Computed values

Compound; Space group; System; Theory; Lattice energy in HSE06 without a dispersion term [kJ/mol]
BiCo3C9O9; No. 186; scheme: MBD-FI, parts: molecules; HSE06 without dispersion (on r²SCAN+rVV10's structures); -17.8